{"compound": "bare Cu(111) against SiOCH (modelled by methylated amorphous SiO2 with 2.8 Si-CH3 and 1.4 OH per nm²)", "system": "initial uptake of RuO4 after the inhibitor 1,2,4-triazole (100 Pa; a layer with a one-molecule gap in each cell wherever it stays), p_precursor = 10 Pa", "method": "transition-state theory on rev-vdW-DF2//r2SCAN+rVV10 (no better than guessing on published processes)", "remark": "this method missed its lab check on sticking probabilities; first steps on ideal surfaces, not a film's selectivity; one patch of a glass that a learned potential made; the slab may have a lower form; this approach missed its lab check on selectivity; uptake on Cu(111) may be too high; uptake on SiOCH may be too low", "log10 of the uptake rate ratio of Cu(111) to SiOCH at 150 °C": 13.8, "log10 of the uptake rate ratio of Cu(111) to SiOCH at 250 °C": 11.9, "log10 of the uptake rate ratio of Cu(111) to SiOCH at 350 °C": 10.6}